Calculated properties

The etch reaction CdF2(s) + pyridine(g) → CdF2(py)(g) (py = pyridine) of crystalline CdF2 (Fm-3m) was studied in RPBE//r²SCAN+rVV10 (remark: only r2SCAN+rVV10 has a lab check's verdict), where its overall energy of reaction per atom etched equals 0.88 eV.